Computed values

With PBEsol on HSE06 geometries, we obtain for gold replacing silicon in 4H-SiC (4H polytype, charge +1, spin 1, on the hexagonal site of Si, about Cs symmetry, nucleus: Si with 4 C at 1.86 to 1.88 Å, 1.86 Å from the atom with the most spin, mean of 2 alike) (remark: the ground state is unsure; the isotropic part lacks core polarization) an A$_{iso}$(²⁹Si) of 4.56 MHz and a silicon-29 dipolar hyperfine coupling constant (A∥ − A$_{iso}$)/2 of -0.27 MHz.
With r²SCAN on HSE06 geometries, we obtain for Ag on Si's site in zinc-blende SiGe in F-43m (an ordered alloy, charge -1, spin 1, about C3v symmetry, nucleus: Si with 4 Ge at 2.40 Å, 7.84 Å from the atom with the most spin, mean of 6 alike) (remark: the ground state is unsure; the isotropic part lacks core polarization) an A$_{iso}$(²⁹Si) of -6.68 MHz and a silicon-29 dipolar hyperfine coupling constant (A∥ − A$_{iso}$)/2 of -1.22 MHz.
Calculations on manganese replacing hafnium in hafnon (HfSiO$_4$) (charge 0, spin 3/2, about C2v symmetry, nucleus: Si with 4 O at 1.60 to 1.64 Å, 2.66 Å from the atom with the most spin) with DFT-HSE06 (remark: the isotropic part lacks core polarization) yield an A$_{iso}$(²⁹Si) of -5.62 MHz and a silicon-29 dipolar hyperfine coupling constant (A∥ − A$_{iso}$)/2 of -1.05 MHz.
With DD-PBE0 on HSE06 geometries, we obtain for gold on a lattice site adjacent to selenium on a lattice site in Si (charge +2, spin 1/2, about Cs symmetry, nucleus: Si with 4 Si at 2.34 to 2.37 Å, 6.08 Å from the atom with the most spin, mean of 2 alike) (remark: the isotropic part lacks core polarization) an A$_{iso}$(²⁹Si) of -12.6 MHz and a silicon-29 dipolar hyperfine coupling constant (A∥ − A$_{iso}$)/2 of -4.51 MHz.
Calculations on sulfur replacing oxygen adjacent to a vacancy on the silicon sublattice in low quartz (SiO$_2$) (charge -1, spin 1/2, about C1 symmetry, nucleus: Si with 4 O at 1.58 to 1.65 Å, 3.23 Å from the atom with the most spin) with DD-PBE0 on HSE06 geometries (remark: this charge is never the stable one; the isotropic part lacks core polarization) yield an A$_{iso}$(²⁹Si) of 4.38 MHz and a silicon-29 dipolar hyperfine coupling constant (A∥ − A$_{iso}$)/2 of -2.70 MHz.
With r²SCAN on HSE06 geometries, we obtain for B on Si's site next to O on N's site in Si2N2O in Cmc21 (charge -1, spin 1/2, about C1 symmetry, nucleus: Si with 1 O at 1.61 Å and 3 N at 1.73 to 1.74 Å, 2.74 Å from the atom with the most spin) (remark: this charge is never the stable one; the isotropic part lacks core polarization) an A$_{iso}$(²⁹Si) of -19.9 MHz and a silicon-29 dipolar hyperfine coupling constant (A∥ − A$_{iso}$)/2 of -0.84 MHz.
With DD-PBE0 on HSE06 geometries, we obtain for nitrogen replacing oxygen adjacent to a vacancy on the oxygen sublattice in zircon (ZrSiO$_4$) (charge 0, spin 1/2, about Cs symmetry, nucleus: Si with 2 O at 1.63 Å and 1 N at 1.64 Å, with the most spin) (remark: this charge is never the stable one; the isotropic part lacks core polarization) an A$_{iso}$(²⁹Si) of -265 MHz and a silicon-29 dipolar hyperfine coupling constant (A∥ − A$_{iso}$)/2 of -35.5 MHz.